DFT results

Within DFT (r2SCAN), Mg4IrPtGe2 (space group P-6m2) is found to have a states at Fermi level with spin-orbit coupling of 0.16 per eV per atom.
rhombohedral Au5BaIn (space group R-3m, rhombohedral) was studied in DFT (r2SCAN), where its reflectance (450 nm) equals 50 %, its reflectance (550 nm) equals 58 %, its reflectance (633 nm) equals 64 % and its reflectance (650 nm) equals 65 %.
monoclinic Cl6K2TlU (space group C2/m, monoclinic) was studied in r²SCAN+U, where its formation energy equals -2.02 eV per atom.
Within DFT (r2SCAN), trigonal C2Cs2Pd (space group P-3m1, trigonal) is found to have a gap slope with pressure of 2.0 meV/GPa, a calculated gap slope with log volume of -0.05 eV and a hydrostatic bulk modulus of 24.6 GPa.
Within DFT (r2SCAN), BiIrO4 (space group C2/c) is found to have a resistivity times mean free path along worst axis of 119 ×10⁻¹⁶ Ω m².
Within r²SCAN+rVV10, C8H12N2O3 (space group P-1) is found to have a hole mass (at 3° from a) of 3.2 m_e and a hole mass (at 9° from the normal to the ac plane) of 26 m_e.
CuN4O10 (space group P21/m) was studied in r²SCAN+U+rVV10, where its field gradient Vzz (Cu) equals -14.9 ×10²¹ V/m², its field gradient's asymmetry (Cu) equals 0.05, its quadrupole coupling size (Cu) equals 79.3 MHz and its highest NQR line (Cu) equals 39.6 MHz.
Within hybrid DFT (HSE06), beta-O3Rh2 is found to have a calculated band gap of 2.40 eV. When O3Rh2 (Pbca) is measured, the band gap is 1.2 eV (III).